Within HSE06//r2SCAN+rVV10, bare amorphous InGaZnO4 (1.16 nm² cell) (remark: one patch of a glass that a learned potential made) is found to have a valence band maximum of the slab's upper half relative to vacuum of -8.01 eV and a LUMO level of the upper half of the slab relative to vacuum of -4.99 eV.
the loss of one F atom from adsorbed AlF2I to the Al/Co-terminated CoAl(110) surface, leaving AlFI* and F* was studied in optB88-vdW//rev-vdW-DF2 (remark: the same calculation in rev-vdW-DF2 missed its lab check; a pose with a barely broken bond is lower), where its reaction barrier measured from the adsorbed reactant equals 0.64 eV.
The reaction OH* + triazole → C2H2N3* + H2O (triazole = 1,2,4-triazole) on methylated amorphous SiO2 with 2.8 × 10¹⁴ Si-CH3/cm² and 1.4 × 10¹⁴ OH/cm² (SiOCH model) (cell footprint 1.45 nm²) was studied in HSE06-D3(BJ)//r2SCAN+rVV10 (remark: r2SCAN+rVV10 missed its lab check on barriers; one patch of a glass that a learned potential made; the slab may have a lower form), where its activation barrier from the adsorbed state equals 1.52 eV and its transition-state energy relative to the separated reactants equals 0.48 eV.
Within r²SCAN, a Ga atom (bonded to 4 O; 4.00 Å from the defect) at an O vacancy holding two H (charge 0; as two H on metals; the missing O was bonded to 2 Ga and 1 Zn; nearest metals Ga at 1.9 Å, Ga at 2.0 Å, Zn at 2.2 Å, Ga at 3.1 Å and Ga at 3.2 Å) in amorphous indium gallium zinc oxide with an atomic ratio of In:Ga:Zn = 1:3:2 (remark: such values missed their lab check; a learned potential made the glass) is found to have a ⁷¹Ga quadrupolar coupling constant C_Q of -13.3 MHz and a quadrupolar asymmetry parameter η_Q of 0.82.
gaseous BH2OH was studied in PBE0-D3(BJ), where its dipole moment (magnitude) equals 1.53 D, its HOMO energy equals -8.88 eV, its calculated HOMO–LUMO separation equals 8.33 eV, its ZPE equals 93.1 kJ/mol and its S⦵ at 298 K equals 230 J/(mol K).
Within rev-vdW-DF2//PBE0-D3(BJ), the gas-phase reaction MoOF3 → MoOF2 + F is found to have a ΔH_298K of reaction of 498.3 kJ/mol.
one Mn atom on free-standing pristine monolayer 1H-WSe2 was studied in r2SCAN+rVV10 (remark: not checked against measurements; assumes that the spin changes freely), where its penetration barrier through the sheet from the landing site equals 1.02 eV.
Within one-shot HSE06 on r2SCAN+rVV10 orbitals and geometries, a freestanding anatase (I41/amd) TiO2 (101) slab with 6 cation layers (clean surface) (remark: not checked against measurements; these methods wrongly put other TiO2 phases below rutile) is found to have an E − E_bulk(rutile, P42/mnm) of 28.4 meV per cation and a parent-crystal energy referenced to the bulk P42/mnm rutile phase of -90.5 meV per cation.
Within HSE06 on r2SCAN geometries, an O atom (bonded to 1 In, 1 Ga and 1 Zn; 2.55 Å from the defect) at an O vacancy (charge +2; the missing O was bonded to 1 In, 1 Ga and 1 Zn; nearest metals Zn at 2.0 Å, Ga at 2.5 Å, In at 2.5 Å, Zn at 3.2 Å and Ga at 3.6 Å) in amorphous indium gallium zinc oxide with an atomic ratio of In:Ga:Zn = 4:2:3 (remark: such values missed their lab check; a learned potential made the glass) is found to have a C_Q (e²qQ/h) of ¹⁷O of 5.65 MHz.
A lattice vacancy in Si-I (charge -1, spin 1/2, about C2v symmetry, nucleus: Si with 4 Si at 2.35 to 2.36 Å, 3.99 Å from the atom with the most spin, mean of 4 alike) was studied in PBEsol on HSE06 geometries (remark: not the lowest state that a search found; the ground state is unsure; the isotropic part lacks core polarization), where its ²⁹Si a_iso equals -11.5 MHz and its anisotropic part b of the silicon-29 hyperfine interaction (where A∥ = a + 2b) equals -1.98 MHz.
The etch step *IrF3 + *F → IrF4(g) (the Ir is an adatom, and takes F from the terrace) on Ir(111) + 8.8 F nm⁻² (terrace) (simulation cell with a 1.02 nm² cross-section parallel to the surface) was studied in r2SCAN+rVV10, where its r(Ir-F) at the TS, bond formed equals 2.39 Å, its Ir-F separation at the saddle point (bond broken in the reaction) equals 2.77 Å and its lower bound on the magnitude of the transition-state imaginary frequency equals 119 cm^-1.
the gas-phase reaction Co(CO)2(NO)(SMe2) → Co(CO)(NO)(SMe2) + CO was studied in ωB97M-V//PBE0-D3(BJ) (remark: this method missed its lab check; the functionals disagree widely; spin-contaminated), where its bond dissociation enthalpy, ΔH_298 equals 107.3 kJ/mol, its reaction Gibbs free energy at 298 K and 1 bar equals 60 kJ/mol, its reaction Gibbs free energy at 500 K and 1 bar equals 27 kJ/mol and its reaction Gibbs free energy at 700 K and 1 bar equals -5 kJ/mol.
a superlattice of alternating (111) layers of perovskite SrTiO3 and SrSnO3 (1/1 cation-layer stacking, stress-free, P21/c symmetry, a_pc ≤ b_pc ≤ c_pc) was studied in GGA-PBEsol (remark: not checked against measurements), where its a-axis lattice constant equals 3.960 Å, its length of lattice vector b equals 3.970 Å, its c-axis length equals 3.970 Å, its cell volume per formula unit equals 62.40 Å3, its mean bridging-anion bond angle between neighbouring octahedra equals 162.8 deg and its largest cell-angle deviation Δθ_max from 90° equals 0.1 deg.
An O atom (neighbours In at 2.08 Å (which has 5 O), In at 2.11 Å (5 O), In at 2.24 Å (6 O), In at 2.29 Å (7 O); 2.52 Å from the defect) at interstitial H (charge -1; as H on metal; nearest metals In at 1.9 Å, In at 2.0 Å, In at 2.8 Å, In at 2.8 Å and In at 3.3 Å) in a-In2O3 was studied in HSE06 on r2SCAN geometries (remark: such values missed their lab check; a learned potential made the glass; usually not the lowest form at this charge; the sign means little, as η is near 1), where its C_Q (e²qQ/h) of ¹⁷O equals -2.37 MHz and its quadrupolar asymmetry parameter η_Q equals 0.95.
the polar Pca2₁ phase of Hf0.5Zr0.5O2 with 3.12 cat.% Be and compensating vacancies on 1.56% of O sites ((001)-oriented film at +2% biaxial strain, single Zr16Hf15BeO63 special quasirandom structure) was studied in r2SCAN+rVV10, where its Z*(Be), mean equals 1.93 e, its Z*(Hf), mean equals 5.21 e, its Z*(Zr), mean equals 5.28 e and its Z*(O), mean equals -2.61 e.
cubic rocksalt (B1) AlN with 16.7% gallium substitution on the cation sublattice (unstressed, disorder represented by a single Al40Ga8N48 quasirandom cell) was studied in HSE06 on r2SCAN+rVV10 geometries (remark: this method missed its lab check), where its calculated bandgap (counting any defect levels) equals 4.92 eV.
the reaction cyclo[C(CH2CH2)CHCHCHCHCH]* + O* → cyclo[C(CHCH2)CHCHCHCHCH]* + OH* on Ru(10-15) was studied in rev-vdW-DF2 (remark: a lower path, on which other bonds change too, may exist), where its stretched C-H bond length in the TS geometry (bond breaking) equals 1.39 Å, its H-O bond length in the transition state (forming bond) equals 1.39 Å, its rigid-slab imaginary frequency at the first-order saddle point, given as a positive number equals 1420 cm^-1, its q_Bader(ads) at the TS equals -1.34 e and its ZPVE correction to the forward barrier height equals -0.23 eV.
a free-standing (-101) slab of monoclinic (P21/c) Hf0.5Zr0.5O2 with 8 cation layers (Hf and Zr on alternating planes, each surface covered with 3 H2O per 35 Å² cell) was studied in LDA on r2SCAN+rVV10 geometries (remark: not checked against measurements; sensitive to the arrangement of H), where its abs. face-to-face vacuum-level offset equals 0.00 eV.
Au on Si's site in β-Si3N4 [P63/m] (charge -2, spin 1/2, about C1 symmetry, nucleus: Si with 4 N at 1.66 to 1.75 Å, 3.17 Å from the atom with the most spin) was studied in DD-PBE0 on HSE06 geometries (remark: the isotropic part lacks core polarization), where its ²⁹Si a_iso equals 12.5 MHz and its anisotropic part b of the silicon-29 hyperfine interaction (where A∥ = a + 2b) equals -1.19 MHz.
Within PBEsol on rescaled r2SCAN geometries, a suspended (111)-oriented film, 0.24 nm in thickness, of Ag [#225] (thickness 1 ML, temperature 300 K, current direction [1-21]) (remark: not checked against measurements) is found to have a ballistic electrical conductance per unit transverse length of 2.92 G₀/nm, a ballistic conductance normalised to cross-sectional area of 0.966 ×10¹⁵ S/m², a per-area ballistic conductance ratio (G/A)/(G/A)_bulk of 1.09 and a conductivity relative to bulk at the same constant relaxation time of 1.17.
Within PBEsol on r2SCAN geometries, Ni impurity in WC [#187] (chemical-potential range limited by precipitation of the pure elements or by vacancies forming spontaneously, without other compounds as competing phases) (remark: the same calculation in r2SCAN missed its lab check) is found to have a Q (V_W mechanism, equilibrium, W-rich, from the most stable site) of 9.77 eV, a W-rich equilibrium activation enthalpy of diffusion via V_C, with its most stable site as the zero of energy of 5.81 eV, a C-rich equilibrium activation enthalpy of diffusion via V_W, with its most stable site as the zero of energy of 9.28 eV and a Q (V_C mechanism, equilibrium, C-rich, from the most stable site) of 7.29 eV.
Within r2SCAN+rVV10, a C atom (bonded to 2 H, C and Ru, and to 3 Mo of the surface) of intact adsorbed (2,4-dimethylpentadienyl)(ethylcyclopentadienyl)ruthenium on bare Mo(110) slab (adsorbed at an areal density of 0.89/nm²) (remark: partly dissociated, with a bond stretched by over 18%) is found to have a z coordinate relative to the highest non-hydrogen atom of the slab without adsorbate of 1.8 Å.
Interstitial Cl in zinc-blende BP [F-43m] was studied in r²SCAN, where its r_min(Cl–B), charge state q = +1 equals 1.71 Å and its r_min(Cl–B), charge state q = 0 equals 1.70 Å.
Within r2SCAN ΔSCF on r2SCAN+rVV10 geometries, a C atom (bonded to 2 H, C and Zn) of intact adsorbed ZnEt2 on clean monoclinic HfO2(-111) surface (adsorbed at an areal density of 0.76/nm²) (remark: not checked against measurements) is found to have a core-level C 1s binding-energy shift (relative to C bonded to 2 H, C and Zn in gaseous ZnEt2) of -0.60 eV, an initial-state part of the C 1s shift (relative to C bonded to 2 H, C and Zn in gaseous ZnEt2) of 0.67 eV and a final-state (screening) part of the C 1s shift (relative to C bonded to 2 H, C and Zn in gaseous ZnEt2) of -1.27 eV.
A substitutional Li impurity at the Si site in TiSi2 [#70] was studied in r²SCAN, where its Li Bader charge equals 0.83 e, its Li magnetic moment equals 0.0 Bohr magnetons, its defect relaxation volume equals 4.3 Å3, its shortest Li-Si interatomic distance equals 2.54 Å and its shortest Li-Ti interatomic distance equals 2.61 Å.
wurtzite ZnO with Mg on 50% of the cation sites ((0001) film at -1% biaxial strain, one quasi-random Zn24Mg24O48 cell) was studied in GGA-PBEsol (remark: the same calculation in r2SCAN+rVV10 missed its lab check), where its ε∞ (E ⊥ c) equals 3.74 and its ε_zz^∞ (z ∥ c) equals 3.85.
gaseous RuFCl3⁻ (quartet, anion of: trichlorofluororuthenium) was studied in ωB97M-V//ωB97X-D3(BJ), where its electronic energy difference (sextet minus quartet) equals 0.45 eV.
Within r²SCAN, an O atom (bonded to 1 In, 1 Ga and 1 Zn; 3.86 Å from the defect) at an O vacancy holding one H (charge +1; as H on metal; the missing O was bonded to 1 In, 1 Ga and 1 Zn; nearest metals Ga at 1.6 Å, In at 2.1 Å, Zn at 2.4 Å, Zn at 3.2 Å and Zn at 3.3 Å) in amorphous indium gallium zinc oxide with an atomic ratio of In:Ga:Zn = 1:1:2 (remark: not checked against measurements; a learned potential made the glass; without the cell's charged background, about 0.2 eV higher per unit of positive charge; with the core hole its sign may differ) is found to have an initial-state O 1s core-level binding energy shift relative to the O average in the defect-free film of -0.09 eV and an O 1s BE shift (initial state only, same atom, defective minus pristine) of 0.07 eV.
The reaction Al* + 3 F* + 3 H(Me2amd)(g) → Al vacancy + Al(Me2amd)3(g) + 3 HF(g) (Me2amd = N,N'-dimethylacetamidinate) at a top Al atom (originally bonded to 5 F) on amorphous AlF3 (1.39 nm² cell) was studied in RPBE//r2SCAN+rVV10 (remark: r2SCAN+rVV10 missed its lab check on which materials etch; one site of one small amorphous model), where its energy of the overall reaction per atom removed equals 3.98 eV.
an isolated system of one neutral bromine atom and one neutral platinum atom (lowest-energy state found, zero impact parameter, as a function of c.m. collision energy) was studied in scalar-relativistic LDA (remark: not checked against measurements; lacks spin-orbit coupling, which matters here), where its internuclear separation at closest approach for E = 1 eV equals 1.743 Å, its internuclear separation at closest approach for E = 3 eV equals 1.690 Å, its internuclear separation at closest approach for E = 10 eV equals 1.569 Å, its internuclear separation at closest approach for E = 30 eV equals 1.394 Å and its internuclear separation at closest approach for E = 100 eV equals 1.158 Å.
Within r2SCAN + transition-state theory with a kT/h prefactor, oxygen vacancy near the a-SiO2/a-InGaZnO4 interface (0.7 Å into the amorphous InGaZnO4 from interface 2, total charge +1, reaction: H in the O vacancy → the vacancy + H on a nearby anion) (remark: one path at one site in one model; the products have a lower arrangement; not checked against measurements) is found to have a log10 k_−1 (k_−1 in s⁻¹, reverse step, ZPE-corrected) at 125 °C of 3.3 and a log10 k_−1 (k_−1 in s⁻¹, reverse step, ZPE-corrected) at 400 °C of 7.4.
a tetragonal PbTiO3(001) film (space group P4mm) between two short-circuited RuO2-terminated SrRuO3(001) electrodes (17 cation layers, PbO-terminated, cubic perovskite SrRuO3 strained to match the film, abrupt interfaces, single domain) was studied in PBEsol on r2SCAN+rVV10 geometries (remark: the same calculation in HSE06 missed its lab check; a band edge is near the Fermi level in r2SCAN+rVV10, so carriers may spill into the film), where its electron barrier Φ_e at the interface with negative bound polarization charge equals 1.04 eV, its electron SBH at the interface on the head side of the polarization vector equals -0.14 eV, its hole barrier height for polarization directed away from the interface equals 0.60 eV and its φ_Bp at the interface where P points from the film into the electrode equals 1.78 eV.